Computed values

crystal & symmetry & case & method & remark & result \\
\hline
FePd2Au & P4/mmm, #123 & (1 1 0) surface, 3.9 Å thin film & DFT-PBEsol & - & calculated band gap 0.00 eV \\
ScBiO3 & Pnma & (100) surface, 5.8 Å film & r2SCAN+D3(BJ) & - & electron affinity 2.78 eV \\
marcasite-type ruthenium dinitride & - & vanadium substitutional on Ru, 1 out of 8 & hybrid DFT (HSE06) & doubtful: it includes the strain energy of another functional's geometry & substitution energy -1.84 eV \\
Mg4Y5Ag & P4/mmm & - & DFT (r2SCAN) & - & lattice constant a 3.777 Å; lattice constant c 18.81 Å \\
CsCl-type VRu & - & La substitutional on vanadium, 1 out of 16 & r2SCAN+SOC & - & density of states within about 0.4 eV of the Fermi level 1.321 states/eV per atom \\
Sc3CoCu2 & P4/mmm, #123 & - & hybrid DFT (HSE06) & - & net moment 0.08 μB per atom \\
MgCd5Te6 & P-4m2 & I substituting for Te (site 1 of 3), 1 in 12 & r2SCAN+D4 & - & substitution energy 1.05 eV \\
InSb3S6 & P2_1/m, #11 & 2D form, 2 layers thick & rVV10 & doubtful: the cells may differ in a second way, such as a distortion that only some of them made, so their differences needn't come from the stated change & cleavage energy 0.13 J/m² \\
In2BSb3 & I-4m2, #119 & (1 0 0) surface, 6.4 Å thin film & hybrid DFT (HSE06) & doubtful & work function 4.62 eV \\
Sr2AsCl & R-3m & (11-20) surface, 11.1 Å film & PBEsol+D3(BJ) & - & calculated smallest direct gap 0.723 eV \\
ordered AlAs0.75Sb0.25 & I-42m, #121 & Sn substitutional on Sb, 1 out of 4 & DFT (r2SCAN) & - & lattice constant a 5.782 Å; lattice constant c 11.70 Å; mean distance from the doped site to its 4 nearest neighbours 2.649 Å; change in volume per atom 0.188 % \\
ordered Sn0.5Ge0.5 & Pmma, #51 & - & PET-OMat-S (machine-learned potential) & - & volume 30.1 Å³ per atom \\